Calculated properties

According to DD-RSH-CAM, Sc on Ge's site in α-quartz GeO2 (P3121) (remark: not converged with the cell's size; less sure for a partly filled d or f shell; the host's gap may be too wide; this method missed its lab check) has a transition level ε(3+/0) measured from the VBM of 3.17 eV and a transition level ε(3+/0) measured down from the CBM of 5.21 eV.
At the optB88-vdW//rev-vdW-DF2 level, MoCp2Cl2 adsorbed on Mo(110) precovered with 9.1 NH per nm² (1.75 nm² cell) (remark: the same calculation in rev-vdW-DF2 missed its lab check on clean surfaces; the layer rearranges into a higher form than its reference, and a lower one may exist; an adsorbed state may be short-lived; the layer has a lower arrangement that the search missed) shows an energy of adsorption (negative = exothermic) of -1.66 eV.
According to r²SCAN+rVV10, AlN, layered hexagonal, buckling suppressed by constraint, cation-site dopants Ga (4.17%) and Y (4.17%) (stress-free, one quasi-random Al44Ga2Y2N48 cell) (remark: not checked against measurements) has an E − Ewz of 235.1 meV per formula unit.
According to transition-state theory on rev-vdW-DF2//r²SCAN+rVV10, the reaction CH3* + H* → CH4(g) (recombinative desorption) at two bonded surface atoms (Ga-CH3 and As-H) on biaxially strained GaAs(110) (−1.5% in plane, otherwise clean) (1.31 nm² cell) (remark: r2SCAN+rVV10 missed its lab check on barriers; a higher saddle may lie on the way) has a decadic logarithm of the kinetic constant for passing over the barrier, k in s⁻¹, at 400 °C of 2.7, a decadic logarithm of the kinetic constant for passing over the barrier, k in s⁻¹, at 550 °C of 4.6 and a decadic logarithm of the kinetic constant for passing over the barrier, k in s⁻¹, at 700 °C of 5.9.
According to r²SCAN molecular dynamics, one impact of a neutral 25 eV Br atom on clean (100) surface of silicon with buckled dimers in a p(2×2) arrangement (incident along the normal, on a line that passes 1.79 Å from Si at the top and 0.84 Å from Si 1.4 Å below the top, slab at 0 K, depths below the host's highest atom, negative above it) (remark: one trajectory, not a mean) has a slab kinetic energy at 41.1 fs of 2.81 eV, a slab kinetic energy at 50.6 fs of 7.10 eV, a slab kinetic energy at 166.2 fs of 6.18 eV, a slab kinetic energy at 361.2 fs of 7.98 eV, a slab kinetic energy at 511.2 fs of 6.25 eV and a slab kinetic energy at 694.2 fs of 6.53 eV.
At the DFT (r2SCAN) level, the F_O-Si_Y associate in bixbyite Y2O3 (charge -2, on the Y site with 6 O at 2.25 to 2.33 Å, atom: F with 3 Y at 2.19 to 2.39 Å and 4 O at 2.69 to 2.76 Å, part of the defect) shows a QTAIM atomic charge of F in the ground state of -0.86 e.
According to optB86b-vdW on r²SCAN geometries, cadmium diffusion via vacancies in Ni2Al3 (P-3m1, trigonal) (on Al's site, paired with a vacancy of Al) (remark: the same calculation in r2SCAN missed its lab check; an upper bound) has an activation energy for diffusion with a frozen-in vacancy concentration of 0.59 eV.
According to r²SCAN-D4//ωB97X-D3(BJ), SiF(NH2)3 + NH3 → Si(NH2)4 + HF (gas-phase protonolysis) (remark: the same calculation in ωB97M-V missed its lab check on activation energies; the saddle lies below the separated products; part of the path wasn't followed, so the barrier may be higher) has a H(TS) − H(separated reactants) at 298 K on the singlet (S = 0) surface of 86.0 kJ/mol.
According to DFT (r2SCAN), SiO2 (P41212) (α-cristobalite structure, in shear on (011) along [100], other stresses relaxed) (remark: on a k-mesh that may miss the band edges) has a calculated band gap at 0% shear strain of 6.36 eV, a calculated band gap at 1.4% shear strain of 6.36 eV, a calculated band gap at 3.5% shear strain of 6.35 eV, a calculated band gap at 7% shear strain of 6.32 eV, a calculated band gap at 10.5% shear strain of 6.27 eV and a calculated band gap at 14% shear strain of 6.20 eV.
At the DFT (r2SCAN) level, Si on Hf's site next to Si on Hf's site in monoclinic HfO2 (P21/c) (net spin 0 μB at charge 0 and 1 μB at charge -1) (remark: one charge is never the lowest (negative U); the host also self-traps holes; such energies were too low in their lab check) shows a vertical photoluminescence energy for hole capture at charge -1 of 1.74 eV.
At the r²SCAN+rVV10 level, the reaction Si-H + CH3OH → Si-OCH3 + H2 of one molecule with one Si-H bond in a-SiC:H with 42 at.% H (modeled as Si40C44H60) (at one 1.48 Å bond picked as typical, with the attacked Si bonded to 1 H, 1 C and 2 Si, and the leaving H to 1 Si, in the product) (remark: the glass is a bond-switching model) shows a net Bader charge of the silicon atom under attack of 1.16 e and an atoms-in-molecules (AIM) net charge of the molecule's oxygen of -1.39 e.
According to LAK + Landauer transport, Mg at the Σ3(112)[1-10] symmetric tilt GB in fcc Ir (substituting for Ir, 2.76 solute atoms per nm²) (remark: the same calculation in r2SCAN missed its lab check on pure metals' clean boundaries; may not be converged) has an additional specific resistance due to the solute of 0.214 fΩ m², a Sharvin-corrected specific resistance of 0.817 fΩ m², an average reflection probability R of 61.7 % and a Landauer conductance per unit area of 0.7548 ×10¹⁵ S/m².
According to LAK on r²SCAN geometries, rutile GeO2 (P42/mnm) with H on 1.04% of the O sites (7.5×10²⁰ cm⁻³) (periodic array of neutral dopants, at the undoped r2SCAN lattice, no spin-orbit coupling) (remark: the same calculation in HSE06 missed its lab check) has an optical effective mass for E ∥ c (pure host, rigid bands, equal electron count) of 0.360 m_e and an optical effective mass perpendicular to the c axis (undoped host, rigid bands, same electron concentration) of 0.449 m_e.
At the CCSD(T)//ωB97X-D3(BJ) level, formation of a rearranged Mo(SiH3)F4⁺ ion via e⁻ + Mo(SiH3)F5 → Mo(SiH3)F4⁺ + F + 2e⁻ in the gas phase (remark: not checked against measurements; a large triples correction) shows a thermochemical onset at 0 K of 10.99 eV.
According to DFT-PBEsol, O atoms randomly occupying interstitial sites in CoSi (P2_13, cubic) (3.1 per 100 lattice sites, begun with parallel moments) has a closest O···O contact of 2.52 Å, a shortest O–Co distance of 1.83 Å, a shortest O–Si distance of 1.70 Å, a closest Co···Co contact of 2.36 Å, a shortest Co–Si distance of 2.08 Å and a closest Si···Si contact of 2.41 Å.
At the LAK + Landauer transport level, Ti on the Si site at the (101) twin boundary in MnP-type NiSi (0.99 solute atoms per nm²) (remark: the same calculation in r2SCAN missed its lab check on pure metals' clean boundaries; a lower structure may exist; may not be converged) shows an additional specific resistance due to the solute of 0.48 fΩ m², a Sharvin-corrected specific resistance of 2.23 fΩ m², an average reflection probability R of 57.9 % and a Landauer conductance per unit area of 0.2600 ×10¹⁵ S/m².
At the RPBE//rev-vdW-DF2 level, the reaction Al(CH3)3* → Al(CH3)2* + CH3* on Al-terminated RuAl(100) precovered with 1.9 chd per nm² (1.61 nm² cell, chd: 1,3-cyclohexadiene) shows an Ea from the adsorbed reactant of 0.82 eV and an Ea,app (from the gas-phase reactant) of 0.60 eV.
According to DFT (r2SCAN), the Ga primary knock-on atom (PKA) in ordered In0.5Ga0.5As (CuAu-ordered zinc blende structure, bonded to 4 As, 144-atom cell at 0 K, kicked about 3° off [001], 55° from pointing at a bonded neighbour, on a line that passes 1.9 Å from the As atom 4.6 Å ahead, one trajectory after a recoil of 14.3 eV) (remark: not checked against measurements) has a stored energy of the relaxed damage of 5.06 eV.
At the r²SCAN+rVV10 level, a Gd_As center in As2Se3 (C2/m, monoclinic) (on the 4i site with 6 Se neighbours at a mean 2.68 Å) (remark: this charge state isn't settled) shows a distance between Gd and its nearest neighbor Se in the -2 charge state of 2.79 Å and a distance of the Gd atom from the lattice site, charge -2 of 0.20 Å.
According to HSE06 (relaxed in HSE06), interstitial H in amorphous In2O3 (in cells of 150 atoms) (150-atom sample no. 6, Fermi level at the conduction band minimum, against ½H2) (remark: a learned potential made the glass; the activation energy is too high, to judge by measurements on In-Ga-Zn oxides) has a sum of the lowest formation energy and the long-range migration barrier, charge +1 of -0.27 eV.
According to HSE06-D3(BJ)//r²SCAN+rVV10 with a ωB97M-V cluster correction, the etch step (*Ge)(*GeH)2Ge• + CF3I(g) → (*Ge)(*GeH)2GeI + CF3(g) (the dangling bond taking I from CF3I) on H-covered Ge(110) with one adatom bound to each topmost Ge (1.36 nm² cell) (remark: not checked against measurements) has a reactant adsorption energy (negative if bound) of -0.29 eV, an E_rxn (non-interacting products minus non-interacting reactants) of -0.38 eV, a reaction energy from separated reactants to adsorbed products of -0.50 eV and a desorption energy of the gas-phase product of 0.12 eV.
According to HISS + one-dimensional multiphonon theory with HSE06 coupling, Mg on Si's site next to interstitial F in 4H-SiC (P63mc) (on the hexagonal site of Si, net spin 1 μB at charge -2 and 0 μB at charge -3) (remark: one charge is never the lowest (negative U); the pair isn't bound at some charges; from an extrapolated curve; other routes probably dominate; such values missed their lab check badly, and real capture can be far faster) has a direct multiphonon hole capture cross-section at 300 K, charge state -3 of 4.9e-21 cm².
At the DFT-PBEsol level, a single germanium adatom on a bare InP(110) surface (remark: not checked against measurements) shows an Eb of the adatom relative to the free atom (negative = bound) of -2.872 eV.
According to HSE06 ΔSCF on r²SCAN geometries, an O atom (neighbours Ga at 1.83 Å (which has 4 O), Ga at 1.86 Å (5 O), In at 2.16 Å (6 O)) in In-Ga-O in the amorphous phase (In:Ga at. ratio 1:1) (defect-free, quenched sample 6) (remark: not checked against measurements; a learned potential made the glass) has an O 1s binding energy relative to the average for oxygen in the defect-free film of 0.35 eV.